Calculated properties

When ScInAuAl (Pmmm) (on the lattice of ScInGaAl) is calculated with HSE06, the lowest optical phonon frequency at Γ (imaginary shown as negative) is 54.45 1/cm. When HfNbWAl9 (Fmm2) is calculated with PBEsol, the DOS within ~0.4 eV of EF is 0.226 states/eV per atom, the shear modulus (VRH average) is 104.5 GPa, the Young's modulus (Voigt–Reuss–Hill average) is 248.4 GPa, the isotropic Poisson ratio (VRH) is 0.188, the longitudinal acoustic velocity (polycrystalline average) is 6.646 km/s and the aggregate shear-wave velocity VS is 4.118 km/s. When vacancy-ordered double perovskite Cs2ZrBr6 (Fm-3m) is calculated with LDA (remark: doubtful), the hole effective mass (harmonic mean over directions) is 1.014 m_0. When AgCo2Zr2 (Immm, no. 71) (+0.75% biaxial strain in the (001) plane) is calculated with r2SCAN (remark: without LO-TO splitting), the highest optical phonon frequency at Γ is 300 1/cm. We ran B3PW91 on LiNaCsSb (R3m, no. 160) and found that its computed VBM–CBM gap is 1.15 eV. We ran LDA on Ga2CoSe4 (I-42m, no. 121) (+1.5% biaxial strain in the (001) plane) and found that its highest spin moment of any atom is 2.038 Bohr magnetons. We ran PBEsol on Zn2Ni3Mo (P4/mmm, no. 123) and found that its elastic stiffness coefficient c33 is 236.2 GPa, its elastic stiffness coefficient c44 is 133.7 GPa, its direction-averaged Drude plasma frequency is 5.223 eV, its free-carrier plasma energy in the ab plane is 5.384 eV, its unscreened plasma frequency along c is 4.886 eV and its direction-averaged ρλ is 9.761 10⁻¹⁶ Ω m². We ran PBEsol+DMFT on Sn2Al3CoY3 (P-62m, no. 189) and found that its largest long-lived d-shell local moment in the paramagnetic state is 0.164 Bohr magnetons, its largest instantaneous d-shell moment m_inst is 1.416 Bohr magnetons and its mass enhancement m*/m is 1.110. When InGaP2 (P3m1) (at 1.5 GPa) is calculated with r2SCAN, the volume change is -1.885 %. We ran LDA on Y4ZrCu (P4/mmm) and found that its DOS within ~0.2 eV of EF is 1.140 states/eV per atom. We ran BLYP on CuTiSi2 (P4/nmm, no. 129) (remark: doubtful: it includes the strain energy of another functional's geometry) and found that its formation energy from the elements is -0.21 eV/atom. When Ga2MgGeN4 (Pmm2, no. 25) is calculated with HSE06, the computed VBM–CBM gap is 2.29 eV. When ordered In0.2Sc0.2Al0.6N (R3m, no. 160) is calculated with HSE06, the cell volume per atom is 12.2 A^3/atom. We ran PBEsol on Pb3HgS2Te2 (P3m1) (remark: without LO-TO splitting) and found that its highest optical phonon frequency at Γ is 221 1/cm. We ran TASK on Al2BAs3 (P3m1) (at 1.5 GPa) and found that its computed direct band gap is 1.086 eV. When Li3RhO4 (Cmmm) (+2% biaxial strain in the (010) plane, other dimensions held) is calculated with TASK, the highest spin moment of any atom is 1.093 Bohr magnetons. When InZn3LaCa (P3m1, no. 156) is calculated with vdW-DF2, the cell volume per atom is 26.3 A^3/atom. When CNH6F (R3m, no. 160) (+1.5% biaxial strain in the (0001) plane) is calculated with PBEsol+D3(BJ), the total energy per atom referenced to zero strain is 0.548 meV atom⁻¹ and the average in-plane normal stress (+ tensile, − compressive) is 0.729 GPa. When SrCu2Al3 (P6/mmm) (on the lattice of SrAg2Al3) is calculated with r2SCAN, the mean NN distance is 2.825 Å and the ⟨dNN⟩ (Cu site, 6-fold coordination) is 2.741 Å. When Nb2Ta2GeSi (P4mm) is calculated with PBEsol (remark: doubtful: the cell is unstable against strain in DFT), the elastic stiffness coefficient c11 is 212.1 GPa, the elastic stiffness coefficient c12 is 253.0 GPa, the elastic stiffness coefficient c13 is 110.3 GPa, the elastic stiffness coefficient c33 is 392.6 GPa and the elastic stiffness coefficient c44 is 74.88 GPa. When In4Cu2Fe (I4/mmm, no. 139) is calculated with HSE06 (remark: not the ground state), the magnetization M is 0.36 Bohr magnetons per atom. When Ga2NbHf3N2 (P3m1, no. 156) is calculated with SevenNet-0 (machine-learned potential), the elastic stiffness coefficient c44 is 49.27 GPa, the isotropic Poisson ratio (VRH) is 0.360, the longitudinal acoustic velocity (polycrystalline average) is 4.540 km/s, the aggregate shear-wave velocity VS is 2.125 km/s and the θD from elastic constants is 286.2 K. We ran PBEsol on MgLa2O2 (I4/mmm, no. 139) (remark: without LO-TO splitting) and found that its highest optical phonon frequency at Γ is 364 1/cm. When Ta2Se (P4/nmm, no. 129) (+2% biaxial strain in the (001) plane) is calculated with rVV10, the lowest optical phonon frequency at Γ (imaginary shown as negative) is 45.12 1/cm.